wet-chemical Ge-Si bond oxidation in SiGe (Ge(SiH3)3-SiH3 cluster) by aqueous H2O2 containing NH3, 3 further explicit waters, etchant at 1 mol/L, its parts already together, multistep oxidation | r2SCAN-D4/SMD//B3LYP-D4 (remark: this method missed its lab check; the change with temperature is unreliable; ωB97M-V's barriers for Ge and SiGe are far above those from measured etch rates) | base-10 logarithm of the per-bond Eyring rate in s⁻¹ at 80 °C and a pre-associated etchant concentration of 1 mol L⁻¹: 2.8
Ga–O bond cleavage in Ga(OH)F(H2O)-OGa(OH)2(H2O) (a cluster model of Ga2O3) by H3PO4 in aqueous solution, 3 further explicit waters, etchant at 1 mol/L, a path on which the metal first binds the new group | ωB97M-V/C-PCM//B3LYP-D4 (remark: this method missed its lab check; the change with temperature is unreliable; the metal has fewer neighbors than in many solids, so may react far more easily than its film; the metal may hold too few waters; ωB97M-V's barriers on metals are below measured ones; forms with a further bridge, which can be much lower, were left out) | log10 of the per-bond transition state theory rate in s⁻¹ at 80 °C in 1 M etchant: 3.1 | log10 of the per-bond transition state theory rate in s⁻¹ at 160 °C in 1 M etchant: 4.9